When HfWTi2O8 in Cmmm (-3% uniaxial strain along [100], other dimensions held) is calculated with DFT (PBEsol), the mean density of states in a window of roughly ±0.4 eV centred on EF is 0.508 states/eV per atom, the largest local magnetic moment (spin contribution) is 0.000 μ_B and the spin polarization around the Fermi energy is 27.28 %.